Computed values

crystal	space group	case	method	result	measured
MgTiO3 (magnesium titanate)	R-3	at the lattice parameters of CdTiO3	GGA-PBEsol	lowest optical phonon at the zone centre (negative if imaginary) 145.1 cm⁻¹; mean electronic relative permittivity 4.675; long-wavelength refractive index (mean over directions) 2.162; birefringence (extraordinary less ordinary index) -0.293	unstrained MgTiO3 (geikielite (hexagonal), R-3): refractive index 2.19 (mean index)
TaNbCo4	F-43m	-	PET-OMat-S (machine-learned potential)	lowest optical phonon at the zone centre (negative if imaginary) 26.65 cm⁻¹	-
TiHf2CN2	P-3m1	-	PET-OMat-S (machine-learned potential)	lowest optical phonon at the zone centre (negative if imaginary) 112.7 cm⁻¹	-
SbScSe2Te	R3m	-	PBE+D3(BJ)	lowest optical phonon at the zone centre (negative if imaginary) 52.23 cm⁻¹	-